According to Meep, on r2SCAN+U with the gap of HSE06, Cu2CdO4 in I41/a, tetragonal (gap: HSE06, wavelength: 313, period: 100, width: 30, height: 150) has a wire-grid extinction ratio at 313 nm of 39.1 dB and a wire-grid transmittance at 313 nm of 56 %.